Simulation summary

PBEsol ΔSCF on r2SCAN+rVV10 geometries gives a surface Mo atom (bonded to 2 O and 10 Mo, and to C of the adsorbate; 1.0 Å below the adsorbate-free surface's top heavy atom) beside reacted AlEt3 (split into C4H10Al (on O) and C2H5 (on Mo)) on Mo(110), with half a layer of O in threefold hollows (2×1) (coverage 0.89 per nm²) (remark: its lab check passed, but had no case like this; other products may be lower) a core-level Mo 3d5/2 binding energy (from the Fermi level, calibrated to one measured line) of 228.33 eV and a core-level Mo 3d5/2 binding-energy shift (relative to the substrate's own line) of 0.44 eV.